crystal	space group	functional	result
Ac2 La1 P4 Th1	P2/m	r2SCAN+rVV10	avg. Bader vol. (La) 22.3 Å^3; avg. Bader vol. (Ac) 26.0 Å^3; avg. Bader vol. (Th) 23.3 Å^3; avg. Bader vol. (P) 32.5 Å^3
Ac1 Br6 K2 Na1	P21/c	r2SCAN+rVV10	avg. Bader vol. (K) 22.4 Å^3; avg. Bader vol. (Na) 9.6 Å^3; avg. Bader vol. (Ac) 25.2 Å^3; avg. Bader vol. (Br) 44.4 Å^3
Au1 La2	I4/mcm	r²SCAN	avg. Bader vol. (La) 30.8 Å^3; avg. Bader vol. (Au) 32.8 Å^3
Sr2Cu2CoO2S2	I4/mmm	r²SCAN	avg. Bader vol. (Sr) 16.6 Å^3; avg. Bader vol. (Cu) 12.8 Å^3; avg. Bader vol. (Co) 10.6 Å^3; avg. Bader vol. (O) 12.6 Å^3; avg. Bader vol. (S) 23.3 Å^3
Ca2 Cu1 Pd2	Immm	r²SCAN	avg. Bader vol. (Ca) 14.3 Å^3; avg. Bader vol. (Pd) 26.8 Å^3; avg. Bader vol. (Cu) 20.5 Å^3
B2 ScSb	-	r²SCAN	avg. Bader vol. (Sc) 13.0 Å^3; avg. Bader vol. (Sb) 34.5 Å^3
Co2 Ta1 Y1	P4/mmm	r²SCAN	avg. Bader vol. (Y) 15.4 Å^3; avg. Bader vol. (Ta) 15.2 Å^3; avg. Bader vol. (Co) 18.1 Å^3
Ca1 N4 Sr2 W1	Pmn21	r²SCAN	avg. Bader vol. (Sr) 19.3 Å^3; avg. Bader vol. (Ca) 14.3 Å^3; avg. Bader vol. (W) 13.2 Å^3; avg. Bader vol. (N) 20.5 Å^3
Ir4 Mn1 Ru1	Pmmm	r²SCAN	avg. Bader vol. (Mn) 9.4 Å^3; avg. Bader vol. (Ru) 12.7 Å^3; avg. Bader vol. (Ir) 15.3 Å^3
Au2 Ba8 Pd1	C2/m	r²SCAN	avg. Bader vol. (Ba) 47.8 Å^3; avg. Bader vol. (Pd) 48.4 Å^3; avg. Bader vol. (Au) 54.5 Å^3
Fe2 Mn1 O12 P3	C2/c	r2SCAN+U	avg. Bader vol. (Mn) 9.2 Å^3; avg. Bader vol. (Fe) 7.7 Å^3; avg. Bader vol. (P) 2.8 Å^3; avg. Bader vol. (O) 14.9 Å^3
Ni1 Pd1 Te6	R-3	r2SCAN+rVV10	avg. Bader vol. (Ni) 12.7 Å^3; avg. Bader vol. (Pd) 18.4 Å^3; avg. Bader vol. (Te) 27.7 Å^3